First-principles data

We ran r2SCAN+rVV10 on RaPb2TeSe2 (space group P-3m1, No. 164) and found that its hydrogenic donor binding energy is 1.1 meV, its donor Bohr radius is 110.5 angstrom and its ε_static (point-charge screening) is 59.7.
We ran r2SCAN on the (101) surface of magnesium platinum vanadium oxide Mg7PtV16O48 (space group P-1, No. 2) and found that its surface energy is 0.79 J/m^2.
We ran r2SCAN on the copper vanadium oxide CuVO4 (space group Imma, No. 74) and found that its K_0 is 92 GPa.
When La3N2F2 (space group R-3m, No. 166) is calculated with r2SCAN+D4, the magnetization M is 0.00 μB/atom.
When calcite-type AlBO3 is calculated with HSEsol, the magnetization M is 0.00 μB/atom.
When the (100) surface of tantalum tungsten nitride Ta35WN18 (space group Cm, No. 8) is calculated with PBEsol, the surface energy is 3.15 J/m^2.
We ran r2SCAN on the aluminum titanium nitride Al3TiN4 (space group Pmn2_1, No. 31) and found that its shear modulus is 70 GPa and its Young's modulus is 188 GPa.
When Ta8CoSiSb4H2 (space group I422, No. 97) is calculated with r2SCAN, the magnetization M is 0.00 μB/atom.
When the (110) surface of Be4PoTe3 (space group I-42m) is calculated with r2SCAN+rVV10, the surface energy is 0.55 J/m^2.
We ran r2SCAN on the hafnium tungsten carbide HfWC2 (space group R3m, No. 160) and found that its shear modulus is 225 GPa and its Young's modulus is 546 GPa.
When PtTeO3 (space group P2_1/m, No. 11) is calculated with vdW-DF-cx, the magnetization M is 0.00 μB/atom.
We ran r2SCAN+rVV10 on Cs6Ag3Ta2SbTe12 (space group Fddd, No. 70) and found that its mass per unit volume is 5.43 g/cm3, its energy relative to competing phases is 7 meV per atom and its cohesive energy is 3.38 eV atom⁻¹.